With B2GP-PLYP-D3(BJ)//ωB97X-D3(BJ), we obtain for the gas-phase dissociation TeEt2 → TeEt + C2H5 (remark: not checked against measurements) a BDE(0 K) of 2.09 eV.
With r2SCAN-D4//ωB97X-D3(BJ), we obtain for the gas-phase dissociation H2NO → HNO + H (remark: not checked against measurements) a BDE(0 K) of 2.96 eV.
Calculations on the gas-phase dissociation Ru(EtCp)(dmpd) → Ru(dmpd) + EtCp (dmpd: 2,4-dimethylpentadienyl) with PBE0-D3(BJ)//ωB97X-D3(BJ) (remark: not checked against measurements) yield a BDE(0 K) of 5.26 eV.
With CCSD(T)//ωB97X-D3(BJ), we obtain for the gas-phase dissociation BCl(OH2) → BCl + H2O (remark: not checked against measurements) a BDE(0 K) of 0.09 eV.
Calculations on the gas-phase dissociation B(NH2)3 → B(NH2)2 + NH2 with B2GP-PLYP-D3(BJ)//ωB97X-D3(BJ) (remark: not checked against measurements) yield a BDE(0 K) of 5.29 eV.
Calculations on the gas-phase dissociation AlCl(OSiMe3) → Al(OSiMe3) + Cl with CCSD(T)//ωB97X-D3(BJ) (remark: not checked against measurements) yield a BDE(0 K) of 2.94 eV.
Calculations on the gas-phase dissociation AlH2(tBu) → AlH2 + tBu with ωB97M-V//ωB97X-D3(BJ) (remark: not checked against measurements) yield a BDE(0 K) of 2.97 eV.
With B2GP-PLYP-D3(BJ)//ωB97X-D3(BJ), we obtain for FeI(CO) → FeI + CO (gas phase) (remark: not checked against measurements; a ground state's spin is unsure) a BDE(0 K) of 1.97 eV.
Calculations on the gas-phase bond fission of CoBr3 yielding CoBr2 + Br with ωB97M-V//ωB97X-D3(BJ) (remark: not checked against measurements) yield a BDE(0 K) of 1.02 eV.
Calculations on the gas-phase bond fission of AsOCl2 yielding AsCl2 + O with B2GP-PLYP-D3(BJ)//ωB97X-D3(BJ) (remark: not checked against measurements) yield a BDE(0 K) of 3.13 eV.
Calculations on the gas-phase bond fission of VOCl2 yielding VOCl + Cl with B2GP-PLYP-D3(BJ)//ωB97X-D3(BJ) (remark: not checked against measurements) yield a BDE(0 K) of 4.27 eV.
Calculations on the gas-phase dissociation Cl2 → Cl + Cl (parent molecule: chlorine) with ωB97M-V//ωB97X-D3(BJ) (remark: not checked against measurements) yield a BDE(0 K) of 2.50 eV.
Calculations on the gas-phase dissociation Se(NMe2)2 → Se(NMe2) + NMe2 with CCSD(T)//ωB97X-D3(BJ) (remark: not checked against measurements) yield a BDE(0 K) of 1.90 eV.
Calculations on the gas-phase dissociation SiMe2(SMe) → SiMe2 + SMe with PBE0-D3(BJ)//ωB97X-D3(BJ) (remark: not checked against measurements) yield a BDE(0 K) of 2.87 eV.
With ωB97M-V//ωB97X-D3(BJ), we obtain for the gas-phase dissociation SnMe3(NMe2) → SnMe3 + NMe2 (remark: not checked against measurements) a BDE(0 K) of 2.71 eV.
With ωB97M-V//ωB97X-D3(BJ), we obtain for the gas-phase dissociation Au(PF3) → Au + PF3 (remark: not checked against measurements) a BDE(0 K) of 0.62 eV.
With CCSD(T)//ωB97X-D3(BJ), we obtain for the gas-phase bond fission of BFBr2 yielding BBr2 + F (remark: not checked against measurements) a BDE(0 K) of 7.00 eV.
Calculations on the gas-phase dissociation Li(Me-amd) → Li + Me-amd (Me-amd: N,N'-dimethylacetamidinato) with B2GP-PLYP-D3(BJ)//ωB97X-D3(BJ) (remark: not checked against measurements) yield a BDE(0 K) of 3.84 eV.
With ωB97M-V//ωB97X-D3(BJ), we obtain for the gas-phase dissociation PCl4 → PCl3 + Cl (remark: not checked against measurements) a BDE(0 K) of 0.91 eV.
Calculations on Ni(PF3)4 → Ni(PF3)3 + PF3 (gas phase) with B2GP-PLYP-D3(BJ)//ωB97X-D3(BJ) (remark: not checked against measurements) yield a BDE(0 K) of 2.01 eV.
Calculations on the gas-phase dissociation Ru(allyl)I(CO) → RuI(CO) + allyl with ωB97M-V//ωB97X-D3(BJ) (remark: not checked against measurements; a ground state's spin is unsure) yield a BDE(0 K) of 3.16 eV.
Calculations on the gas-phase dissociation InMeCl2 → InMeCl + Cl with PBE0-D3(BJ)//ωB97X-D3(BJ) (remark: not checked against measurements) yield a BDE(0 K) of 3.88 eV.
Calculations on the gas-phase dissociation GaCl(NEtMe) → Ga(NEtMe) + Cl with B2GP-PLYP-D3(BJ)//ωB97X-D3(BJ) (remark: not checked against measurements) yield a BDE(0 K) of 2.46 eV.
With B2GP-PLYP-D3(BJ)//ωB97X-D3(BJ), we obtain for CHF2CH2 → CHF2 + CH2 (gas phase) (parent molecule: 2,2-difluoroethyl radical) (remark: not checked against measurements) a BDE(0 K) of 4.31 eV.